We ran DFT (r2SCAN) on ScTi8N9 [I4/mmm] and found that its total magnetic moment per atom is 0.00 μB per atom.
When ZrW4Cu intermetallic [P4/nmm, tetragonal] is calculated with DFT (r2SCAN), the total magnetic moment per atom is 0.00 μB per atom.